Computed values

Janus SnSSe (P3m1), -0.75% biaxial strain in the (0001) plane / PBE+D3(BJ) / CBM effective mass: 0.32 m_0
KI (Fm-3m), at 4.5 GPa / DFT-PBEsol / CBM effective mass: 0.46 m_0; vs expt.: KI (Fm-3m) at ambient pressure: electron mass 0.536 m_e (polaron mass, cyclotron resonance)
tetragonal Hf<sub>5</sub>SiN<sub>8</sub> (I-4) / mBJ / CBM effective mass: 1.08 m_0
monoclinic ordered Zr<sub>1.5</sub>Ti<sub>0.5</sub>O<sub>3</sub>Se (Pm), at 12 GPa / DFT-r2SCAN (remark: doubtful) / CBM effective mass: 2.33 m_0